| formula | space group | case | functional | remark | result |
|---|---|---|---|---|---|
| β-Si3N4(0001) with NH2 and NH coverages of 6.0 and 6.0 nm⁻² | - | band of the twist of NH2 bonded to Hf and Si (mixed with the wag of NH2 bonded to Hf and Si; the higher in wavenumber of 2 such; one mode per cell) at the reacting site before the step N-HfCl2(NH2)* + NH3 → N-HfCl(NH2)2* + HCl (earlier: HfCl4 binds at N-H and loses Cl as HCl, then NH3 replaces the grafted group's Cl with NH2, releasing HCl), 1.5 nm² cell | rev-vdW-DF2 | such values missed their lab check in r2SCAN+rVV10 | harmonic wavenumber 1078 cm-1 |
| non-crystalline In–Ga–Zn oxide with [In]:[Ga]:[Zn] = 1:1:4 | - | Zn atom (neighbours O at 1.98, 1.98 and 1.99 Å; H at 1.59 Å; nearest metal Zn at 2.95 Å; 1.59 Å from the defect) at an O vacancy holding one H (charge -1; as H on metal; the missing O was bonded to 1 Ga and 2 Zn; nearest metals Zn at 1.4 Å, Ga at 1.8 Å, Zn at 2.0 Å, Zn at 3.4 Å and In at 3.6 Å) | HSE06 ΔSCF on r2SCAN geometries | not checked against measurements; a learned potential made the glass; it may ionize in a larger cell; metals trap two of the electrons, and in HSE06 such forms are almost never as stable as charge +1; without the cell's charged background, about 0.2 eV higher per unit of positive charge | core-level Zn 2p binding-energy shift (relative to its element's mean in the defect-free film) -0.57 eV |
| hydroxylated monoclinic HfO2 (-111) facet with 2.3 terminal OH and 2.3 μ-OH groups per nm² | - | surface Hf atom (bonded to 6 O, and to O of the adsorbate; 1.8 Å below the adsorbate-free surface's top heavy atom) beside intact adsorbed tBuOH, coverage 0.76 per nm² | HSE06 ΔSCF on r2SCAN+rVV10 geometries | its lab check passed, but had no case like this; its calibration, in a metal, may not carry over; less sure for a transition metal in a compound | core-level Hf 4f7/2 binding energy (from the vacuum level of the adsorbate-free surface, calibrated to one measured line) 21.57 eV |
| Os | P63/mmc | Ir diffusion via vacancies, on Os's site, paired with a vacancy of Os | PBEsol on r2SCAN geometries | the same calculation in r2SCAN missed its lab check on differences between solutes | activation energy of diffusion with equilibrium vacancies 6.58 eV; activation energy of diffusion at a fixed vacancy concentration 3.11 eV |
| interstitial C near the SiO2 interfaces with the +c and −c polar faces of 4H-SiC (interface model 3) | - | 3.6 Å into the 4H-SiC from interface 2, the C face, (000-1), of 4H-SiC against SiO2, bonded to 1 C + 3 Si at charge +2, bonded to 1 C + 3 Si at charge -2 | DFT-HSE06 | one site in one model; this method missed its lab check | isotropic C-13 hyperfine coupling of the atom with the most spin (charge state +1) 57.7 MHz |
| clean Cu(100) | - | surface Cu atom (bonded to 8 Cu, and to Cl of the adsorbate; 0.1 Å above the adsorbate-free surface's top heavy atom; one of 3 alike) beside reacted HCl (split into Cl (on Cu) and H (on Cu)), coverage 0.99 per nm² | r2SCAN+rVV10 | other products may be lower | shortest bond length Cu-Cu 2.47 Å; longest bond length Cu-Cu 2.59 Å; bond length Cu-Cl (to the adsorbate) 2.45 Å |
| reaction MeCpH* → (MeCp)* + H* on Si-terminated HfSi(210) (axes b < c < a) | - | MeCpH: 1-methylcyclopentadiene | harmonic transition-state theory on r2SCAN+rVV10//rev-vdW-DF2 | the same calculation in rev-vdW-DF2 missed its lab check on barriers; the saddle is mainly another motion than the bond's breaking | log10 of the forward rate constant in s⁻¹ (200 °C) 6.7; log10 of the forward rate constant in s⁻¹ (300 °C) 7.9; log10 of the forward rate constant in s⁻¹ (400 °C) 8.7; log10 of the backward rate constant in s⁻¹ (300 °C, per site at unit coverages) 1.6; log10 of the reaction probability per collision from the gas (300 °C) 0.0 |
| Si2N2O | Cmc21 | Al on Si's site next to B on Si's site, charge 0, spin 1, about C1 symmetry | PBEsol on HSE06 geometries | - | net spin on all the Al atoms 0.00 electrons; net spin on all the B atoms -0.01 electrons; net spin on all the N atoms 1.75 electrons; net spin on all the O atoms 0.24 electrons; net spin on all the Si atoms 0.02 electrons |
| outward hopping of atomic H at the Rh(100) facet | - | the most weakly bound atom of an adsorbed layer of 10.4 H atoms/nm² (6 per cell), with the others left on the surface, from its most stable site 2.15 to 4.3 Å deep to that up to 2.15 Å deep | rev-vdW-DF2 | not checked against measurements; the saddle leads to a state with another adatom moved | overall barrier (without zero-point energy) 0.45 eV; zero-point correction to the barrier 0.08 eV; rate prefactor (300 °C) 6.1e+12 s⁻¹ |
| α-cristobalite SiO2(101) with a single-silanol density of 4.9 nm⁻² | - | band of the O-H stretch of weakly hydrogen-bonded OH bonded to Si (one mode per cell) at the reacting site after the step O-SiMe3* + GaMe3 → O-GaMe2* + SiMe4 (earlier: SiMe3(NMe2) binds at O-H and loses NMe2 as HNMe2), 1.6 nm² cell | DFT-PBEsol | the product may have lower forms | mean length of the stretching bonds 0.990 Å |
| Si3H8* dissociation to SiH3SiHSiH3* and H* on the Co/Si-terminated CoSi(100) surface at a preadsorbed CH2CHCH2 coverage of 3.4 nm⁻² | - | 1.17 nm² cell | rev-vdW-DF2 | this method missed its lab check on clean surfaces' barriers; the layer rearranges into a higher form than its reference, and a lower one may exist; the clean surface's value is doubtful | energy of the transition state less that on the clean surface, both relative to the gas 1.95 eV |
| first intermediate in the cleavage of the Ta–O bond of the Ta2O5 cluster model TaO(OH)2-OTaO(OH)2 by H3PO4 in aqueous solution | - | 4 further explicit waters, etchant at 1 mol/L, a path on which the metal first binds the new group; at this point: with the bond whole and a new group other than water on the metal | B3LYP-D4/C-PCM | - | Ta-O distance (bond to the leaving group) 1.868 Å |